Calculated properties

Formula; Space group; System; Functional; net magnetic moment μ [μB/atom]
LiYNiSi; F-43m; on the lattice of LiYPdSi; TASK; 0.0